Calculated properties

formula & symmetry & expt. & functional & formation energy [eV/atom] \\
\hline
CrF2 & Pbca & CrF2 (P21/c): formation enthalpy -778.2 kJ/mol (298.15 K) & r2SCAN+U & -2.69 \\
PbPtSe$_3$ & Pnma, no. 62 & - & vdW-DF-cx & -0.40 \\
Ge$_3$Te$_4$ & R$\bar{3}$m, no. 166 & - & rev-vdW-DF2 & -0.06 \\
Nb$_4$SiBi$_2$ & I4/mcm, no. 140 & - & r2SCAN+rVV10 & -0.34 \\